Simulation summary

Compound; Space group; Theory; Remark; Result
BiSbNb2O8; #2; r2SCAN+D3(BJ)-ATM; -; orientationally averaged effective hole mass (harmonic average) 1.831 mₑ
PdCaF6; #225; DFT-LDA; doubtful; orientationally averaged effective hole mass (harmonic average) 4.328 mₑ
YLaS2; #166; HISS; -; calculated band gap 0.00 eV
Cu2NiSc3; #123; GGA-PBEsol; -; atomic volume 16.1 A^3/atom
Zr3SiO; Cmcm; HSE; -; atomic volume 16.3 A^3/atom
Ga2In3P3Sb2; #160; PET-OMat-S+D3(BJ) (machine-learned potential); without LO-TO splitting; top zone-centre optical mode 347 1/cm
NbNi2; Cmcm; SevenNet-0 (machine-learned potential); -; "polycrystalline shear modulus in the Voigt-Reuss-Hill approximation 36.50 GPa; VRH-averaged elastic modulus E 103.3 GPa; ν (Hill average) 0.415; longitudinal acoustic velocity (polycrystalline average) 5.316 km s⁻¹; polycrystalline shear wave velocity 2.024 km s⁻¹; Debye temperature derived from elastic moduli 290.2 K"
Pt2CuAl4; P4/mmm; OFR2; -; electronic DOS in a window of about ±0.2 eV centered on the Fermi energy 0.297 states/eV per atom
Hg6S2SeTe3; #156; Stillinger-Weber (force field); -; "C44 15.53 GPa; ν (Hill average) 0.352; longitudinal acoustic velocity (polycrystalline average) 2.963 km s⁻¹; polycrystalline shear wave velocity 1.417 km s⁻¹; Debye temperature derived from elastic moduli 153.3 K"
Al3AuRu2; #65; r²SCAN; -; "a-axis lattice constant 4.207 Å; b-axis length 12.74 Å; cell parameter along the c axis 3.109 Å; mass per unit volume 9.570 g cm⁻³; average nearest-neighbor distance ⟨dNN⟩ 2.576 Å"
full-Heusler Co2MnSb; -; GGA-PBEsol; -; atomic volume 13.0 A^3/atom
Be4HgS5; R3m; PET-MAD-S 1.6 (machine-learned potential); -; "polycrystalline shear modulus in the Voigt-Reuss-Hill approximation 49.33 GPa; VRH-averaged elastic modulus E 123.4 GPa; C11 145.1 GPa; C12 44.11 GPa; C13 42.99 GPa; C33 200.8 GPa"